Simulation summary

regular N atom (as a self-trapping site) near the interface of SiO2 on Si3N4, 6.2 Å from interface 2 in a-Si$_{3}$N$_{4}$, coordinated by 3 Si / DFT-HSE06 (remark: one site in one model; shallow levels aren't counted) / stable charge state across the a-Si$_{3}$N$_{4}$ band gap 0.00 e